Calculated properties

Within r2SCAN, La2Pt4Zn3Ge (P-4m2, tetragonal) is found to have a quadrupole coupling size (Ge) of 3.71 MHz and a highest NQR line (Ge) of 0.619 MHz.
PdSbS (Pca21, orthorhombic) was studied in r2SCAN, where its quadrupole coupling size (S) equals 10.1 MHz and its highest NQR line (S) equals 5.18 MHz.
LaNiP (I41md, tetragonal) was studied in r2SCAN, where its quadrupole coupling size (Ni) equals 38.4 MHz, its highest NQR line (Ni) equals 19.2 MHz, its field gradient Vzz (P) equals -2.28 ×10²¹ V/m² and its field gradient's asymmetry (P) equals 0.00.
Within r2SCAN, Sm4GaSbS9 (Aea2, orthorhombic) is found to have a quadrupole coupling size (Sb) of 340 MHz and a highest NQR line (Sb) of 95.0 MHz.
BaCa2Au2 (I4/mmm, tetragonal) was studied in r2SCAN, where its quadrupole coupling size (Ca) equals 0.261 MHz and its highest NQR line (Ca) equals 0.056 MHz.
Within r2SCAN, MoPdAu (I4mm) is found to have a quadrupole coupling size (Pd) of 17.3 MHz and a highest NQR line (Pd) of 5.18 MHz.
Within r2SCAN, Ca2RuNbO6 (P21/m, monoclinic) is found to have a quadrupole coupling size (Nb) of 39.3 MHz and a highest NQR line (Nb) of 6.53 MHz.
Within r2SCAN, Ba2Zn(P3O9)2(O2)5 (C2/c, monoclinic) is found to have a quadrupole coupling size (Zn) of 57.2 MHz and a highest NQR line (Zn) of 17.1 MHz.